Simulation summary

CuGaTeS [I2₁2₁2₁, no. 24], temperature: 600 K; r2SCAN; a-axis lattice thermal conductivity: 2.5 W m⁻¹ K⁻¹; κ_L,b: 2.6 W m⁻¹ K⁻¹; lattice thermal conductivity along the c axis: 2.4 W m⁻¹ K⁻¹
PdSnF₆ [R-3, no. 148], temperature: 300 K; r2SCAN; a-axis lattice thermal conductivity: 4.7 W m⁻¹ K⁻¹; κ_L,b: 4.7 W m⁻¹ K⁻¹; lattice thermal conductivity along the c axis: 6.6 W m⁻¹ K⁻¹
Ba₃GdInS₆ [R-3c, no. 167], temperature: 600 K; r2SCAN+rVV10; a-axis lattice thermal conductivity: 0.93 W m⁻¹ K⁻¹; κ_L,b: 0.93 W m⁻¹ K⁻¹; lattice thermal conductivity along the c axis: 1.3 W m⁻¹ K⁻¹
scandium vanadate [Cmcm, no. 63], temperature: 600 K; r2SCAN; lattice thermal conductivity κ_L: 5.0 W m⁻¹ K⁻¹; phonon thermal conductivity of the isotopically pure crystal: 5.0 W m⁻¹ K⁻¹; κ_lat (grain size 100 nm): 4.1 W m⁻¹ K⁻¹; thermal diffusivity due to phonons: 1.7 mm²/s; ρc_v: 2.88 MJ/(m³ K); C_v-weighted anharmonic phonon linewidth as % of frequency: 3.3
ZnAl₂SiO₆ [C2/c, no. 15], temperature: 300 K; r2SCAN; a-axis lattice thermal conductivity: 7.8 W m⁻¹ K⁻¹; κ_L,b: 3.0 W m⁻¹ K⁻¹; lattice thermal conductivity along the c axis: 5.2 W m⁻¹ K⁻¹
NdB3O6 [C2/c], at 600 K; r2SCAN; lattice thermal conductivity κ_L: 3.6 W m⁻¹ K⁻¹; phonon thermal conductivity of the isotopically pure crystal: 3.6 W m⁻¹ K⁻¹; κ_lat (grain size 100 nm): 3.2 W m⁻¹ K⁻¹; thermal diffusivity due to phonons: 1.1 mm²/s; ρc_v: 3.31 MJ/(m³ K); C_v-weighted anharmonic phonon linewidth as % of frequency: 3.4
CaMg₂VF₈ [Cmmm, no. 65], temperature: 300 K; r2SCAN+U; a-axis lattice thermal conductivity: 9.2 W m⁻¹ K⁻¹; κ_L,b: 7.5 W m⁻¹ K⁻¹; lattice thermal conductivity along the c axis: 12 W m⁻¹ K⁻¹
SrCaTe2 [R-3m], at 300 K; r2SCAN+rVV10; lattice thermal conductivity κ_L: 6.8 W m⁻¹ K⁻¹; phonon thermal conductivity of the isotopically pure crystal: 7.0 W m⁻¹ K⁻¹; κ_lat (grain size 100 nm): 4.6 W m⁻¹ K⁻¹; thermal diffusivity due to phonons: 5.8 mm²/s; ρc_v: 1.17 MJ/(m³ K); C_v-weighted anharmonic phonon linewidth as % of frequency: 1.1
Ca₂SiSe₄ [Ama2, no. 40], temperature: 300 K; r2SCAN+rVV10; a-axis lattice thermal conductivity: 0.49 W m⁻¹ K⁻¹; κ_L,b: 0.51 W m⁻¹ K⁻¹; lattice thermal conductivity along the c axis: 0.59 W m⁻¹ K⁻¹
LaCr(PO4)2 [P-3], at 300 K; r2SCAN+U; lattice thermal conductivity κ_L: 2.6 W m⁻¹ K⁻¹; phonon thermal conductivity of the isotopically pure crystal: 2.6 W m⁻¹ K⁻¹; κ_lat (grain size 100 nm): 2.3 W m⁻¹ K⁻¹; thermal diffusivity due to phonons: 1.1 mm²/s; ρc_v: 2.28 MJ/(m³ K); C_v-weighted anharmonic phonon linewidth as % of frequency: 4.3
SrBe₃O₄ [P-62c, no. 190], temperature: 600 K; r2SCAN; lattice thermal conductivity κ_L: 5.4 W m⁻¹ K⁻¹; phonon thermal conductivity of the isotopically pure crystal: 5.4 W m⁻¹ K⁻¹; κ_lat (grain size 100 nm): 5.0 W m⁻¹ K⁻¹; thermal diffusivity due to phonons: 1.5 mm²/s; ρc_v: 3.49 MJ/(m³ K); C_v-weighted anharmonic phonon linewidth as % of frequency: 3.7
calcium metatantalate [C2/m, no. 12], temperature: 300 K; r2SCAN; lattice thermal conductivity κ_L: 7.7 W m⁻¹ K⁻¹; phonon thermal conductivity of the isotopically pure crystal: 7.7 W m⁻¹ K⁻¹; κ_lat (grain size 100 nm): 5.2 W m⁻¹ K⁻¹; thermal diffusivity due to phonons: 3.4 mm²/s; ρc_v: 2.27 MJ/(m³ K); C_v-weighted anharmonic phonon linewidth as % of frequency: 1.8
CaN [C2/m], at 300 K; r2SCAN; a-axis lattice thermal conductivity: 4.3 W m⁻¹ K⁻¹; κ_L,b: 9.3 W m⁻¹ K⁻¹; lattice thermal conductivity along the c axis: 6.5 W m⁻¹ K⁻¹
Ni2FeNbO6 [R3], at 600 K; r2SCAN+U; lattice thermal conductivity κ_L: 4.2 W m⁻¹ K⁻¹; phonon thermal conductivity of the isotopically pure crystal: 4.2 W m⁻¹ K⁻¹; κ_lat (grain size 100 nm): 3.3 W m⁻¹ K⁻¹; thermal diffusivity due to phonons: 1.1 mm²/s; ρc_v: 3.68 MJ/(m³ K); C_v-weighted anharmonic phonon linewidth as % of frequency: 4.7
delafossite CuAlO2 [R-3m], at 300 K; r2SCAN; lattice thermal conductivity κ_L: 63 W m⁻¹ K⁻¹; phonon thermal conductivity of the isotopically pure crystal: 64 W m⁻¹ K⁻¹; κ_lat (grain size 100 nm): 31 W m⁻¹ K⁻¹; thermal diffusivity due to phonons: 21 mm²/s; ρc_v: 2.95 MJ/(m³ K); C_v-weighted anharmonic phonon linewidth as % of frequency: 1.6; vs observed: thermal conductivity 3.5 W/(m K) (delafossite, 298 K, bulk material)
Sr₃SbN [P6₃/mmc, no. 194], temperature: 600 K; r2SCAN+rVV10; lattice thermal conductivity κ_L: 1.4 W m⁻¹ K⁻¹; phonon thermal conductivity of the isotopically pure crystal: 1.4 W m⁻¹ K⁻¹; κ_lat (grain size 100 nm): 1.3 W m⁻¹ K⁻¹; thermal diffusivity due to phonons: 0.98 mm²/s; ρc_v: 1.44 MJ/(m³ K); C_v-weighted anharmonic phonon linewidth as % of frequency: 6.3